{"formula": "Ag2PdCr2S6", "sg": "C2/m, No. 12", "xc": "r²SCAN", "mh* (∥ b) [m0]": 1.5, "valence-band hole effective mass at an angle of 5° to a [m0]": 2.3, "m* of holes at 5° from the normal to (001) [m0]": 3.4}
{"formula": "Tl2HCl3", "sg": "P-1, No. 2", "xc": "r2SCAN+rVV10", "mh* (∥ b) [m0]": 0.59, "hole eff. mass (24° from bc-plane normal) [m0]": 2.8, "effective mass of holes at an angle of 4° to [10−1] [m0]": 14}
{"formula": "CaMnTi8(PO4)12", "sg": "R-3, No. 148", "xc": "r2SCAN+U", "hole effective mass in the ab plane [m0]": 36}
{"formula": "Nb4H3S8", "sg": "P-6m2, No. 187", "xc": "r2SCAN+rVV10", "hole effective mass in the ab plane [m0]": 3.3}
{"formula": "Cs3FeO4", "sg": "Imm2, No. 44", "xc": "r2SCAN+U", "mh* (∥ b) [m0]": 13, "c-axis hole effective mass [m0]": 15, "hole mass along the a-axis [m0]": 28}
{"formula": "CsGeP", "sg": "P63mc, No. 186", "xc": "r2SCAN+rVV10", "hole effective mass in the ab plane [m0]": 0.92, "c-axis hole effective mass [m0]": 0.19}
{"formula": "Na2DyPuO6", "sg": "R3, No. 146", "xc": "r²SCAN", "hole effective mass in the ab plane [m0]": 4.2, "c-axis hole effective mass [m0]": 3.7}
{"formula": "iron(II) molybdate (FeMoO4)", "sg": "C2, No. 5", "xc": "r2SCAN+U", "m* of holes at 20° from the normal to (001) [m0]": 24}
{"formula": "Ca5SnS6", "sg": "C2/m, No. 12", "xc": "r²SCAN", "effective mass of holes at an angle of 4° to [101] [m0]": 1.5, "mh* (∥ b) [m0]": 4.5, "effective mass of holes at an angle of 4° to [10−1] [m0]": 5.3}
{"formula": "LuInI6", "sg": "C2, No. 5", "xc": "r2SCAN+rVV10", "effective mass of holes at an angle of 3° to [101] [m0]": 0.68, "effective mass of holes at an angle of 3° to [10−1] [m0]": 2.3, "mh* (∥ b) [m0]": 3.5}
{"formula": "Pu(OH)2Cl", "sg": "P21/m, No. 11", "xc": "r²SCAN", "mh* (∥ b) [m0]": 36}
{"formula": "K2LiIrCl6", "sg": "P-3m1, No. 164", "xc": "r2SCAN+rVV10", "hole effective mass in the ab plane [m0]": 3.2, "c-axis hole effective mass [m0]": 2.4}
{"formula": "Nd2Co(SO4)2(TeO3)2", "sg": "P-1, No. 2", "xc": "r2SCAN+U", "hole mass along the a-axis [m0]": 5.6, "effective mass of holes at an angle of 14° to [01−1] [m0]": 31}
{"formula": "lanthanum vanadite (LaVO3)", "sg": "Imma, No. 74", "xc": "r2SCAN+U", "c-axis hole effective mass [m0]": 3.3, "hole mass along the a-axis [m0]": 5.5, "mh* (∥ b) [m0]": 46, "observed": "LaVO3 (Pnma): hole mass 17 m_e (polycrystal, from transport data)"}
{"formula": "RbPSe3", "sg": "P3121, No. 152", "xc": "r2SCAN+rVV10", "hole effective mass in the ab plane [m0]": 1.3}
{"formula": "C9H6N2OS2", "sg": "P-1", "xc": "r2SCAN+rVV10", "valence-band hole effective mass at an angle of 10° to a [m0]": 4.8, "m* of holes at 18° from the normal to (001) [m0]": 7.7, "hole effective mass at 15° from the b axis [m0]": 16}
{"formula": "GdHoAg2O4", "sg": "P-3m1, No. 164", "xc": "r²SCAN", "hole effective mass in the ab plane [m0]": 2.1, "c-axis hole effective mass [m0]": 8.7}
{"formula": "Zr2AtCl5", "sg": "Amm2, No. 38", "xc": "r2SCAN+rVV10", "hole mass along the a-axis [m0]": 0.073, "c-axis hole effective mass [m0]": 5.5}
{"formula": "NiMnI4", "sg": "R-3m", "xc": "r2SCAN+U+rVV10", "hole effective mass in the ab plane [m0]": 1.1}
{"formula": "C22H34Al2N2", "sg": "P-1, No. 2", "xc": "r2SCAN+rVV10", "effective mass of holes at an angle of 14° to [1−10] [m0]": 11, "effective mass of holes at an angle of 24° to [110] [m0]": 18, "m* of holes at 8° from the normal to (001) [m0]": 31}
{"formula": "NaTl2AsCl6", "sg": "R-3, No. 148", "xc": "r2SCAN+rVV10", "hole effective mass in the ab plane [m0]": 8.0, "c-axis hole effective mass [m0]": 2.1}
{"formula": "C32H24N2O8Rh2", "sg": "C2/m, No. 12", "xc": "r2SCAN+rVV10", "mh* (∥ b) [m0]": 0.85}
{"formula": "(H3O)ClO4", "sg": "P21/c, No. 14", "xc": "r2SCAN+rVV10", "valence-band hole effective mass at an angle of 10° to a [m0]": 7.8, "m* of holes at 10° from the normal to (001) [m0]": 12, "mh* (∥ b) [m0]": 50}
{"formula": "TaNb(PO4)3", "sg": "R3c, No. 161", "xc": "r²SCAN", "hole effective mass in the ab plane [m0]": 5.6, "c-axis hole effective mass [m0]": 3.3}
{"formula": "chalcopyrite CdGeAs2", "sg": "I-42d", "xc": "r2SCAN+rVV10", "hole effective mass in the ab plane [m0]": 0.35, "c-axis hole effective mass [m0]": 0.089, "observed": "hole mass 0.3 m_e (chalcopyrite, 300 K)"}
{"formula": "BaSrSiSe4", "sg": "P21/m", "xc": "r2SCAN+rVV10", "mh* (∥ b) [m0]": 0.30, "effective mass of holes at an angle of 20° to [101] [m0]": 2.9, "effective mass of holes at an angle of 5° to [10−1] [m0]": 6.7}
{"formula": "Cs8As2Te", "sg": "Immm, No. 71", "xc": "r2SCAN+rVV10", "hole mass along the a-axis [m0]": 1.3, "mh* (∥ b) [m0]": 2.0, "c-axis hole effective mass [m0]": 7.3}
{"formula": "LuNpO4", "sg": "R-3m, No. 166", "xc": "r²SCAN", "hole effective mass in the ab plane [m0]": 1.7, "c-axis hole effective mass [m0]": 3.8}
{"formula": "MgGeS3", "sg": "C2/m, No. 12", "xc": "r2SCAN+rVV10", "m* of holes at 5° from the normal to (001) [m0]": 0.86, "valence-band hole effective mass at an angle of 5° to a [m0]": 1.7, "mh* (∥ b) [m0]": 2.4}
{"formula": "MnV2O4", "sg": "P21/c, No. 14", "xc": "r2SCAN+U", "hole eff. mass (26° from bc-plane normal) [m0]": 3.2, "effective mass of holes at an angle of 12° to [10−1] [m0]": 3.9}
{"formula": "Zn2(SeO3)F2", "sg": "Pnma, No. 62", "xc": "r²SCAN", "hole mass along the a-axis [m0]": 2.8, "mh* (∥ b) [m0]": 4.1, "c-axis hole effective mass [m0]": 22}
{"formula": "K2Zr(BO3)2", "sg": "R-3m, No. 166", "xc": "r²SCAN", "hole effective mass in the ab plane [m0]": 1.2, "c-axis hole effective mass [m0]": 30}